Simulation summary

- USbS(100) slab (space group P4/nmm, #129), 8.0 Å film: SevenNet-l3i5 (machine-learned potential) surface energy σ 0.62 J/m2
- MgZn7S5Se3 (space group Cm), neutral Zn vacancy (site 7 of 7), 32-atom cell: GGA-PBEsol calculated largest energy gap near the Fermi level 1.840 eV, calculated energy separation between the highest filled and lowest empty states 0.000 eV
- Hf2Zr2TaSe10 (space group P-3m1, #164), neutral Hf interstitial, 45-atom cell, from the pure elements: r2SCAN+SOC (remark: doubtful: it includes the strain energy of another functional's geometry) E_form -0.42 eV
- Au4Cu4Sn (space group I4/m, #87): PET-OMAD-S (machine-learned potential) (remark: doubtful: it relaxed to a cell whose proportions differ from the given one's by over 8%) cell volume per atom 15.3 A^3/atom
- La2MnAuN (space group P4/mmm, #123): GGA-PBEsol formation enthalpy -0.79 eV per atom
- RuSnSe(100) slab (space group P21/c, #14), 11.8 Å film: r²SCAN conduction band minimum below the vacuum level 3.90 eV
- Ag2GeTe3 (space group Imm2, #44): r²SCAN formation enthalpy -0.09 eV per atom
- TaNb2Mo3 (space group Cmm2): SevenNet-l3i5 (machine-learned potential) compression modulus 223 GPa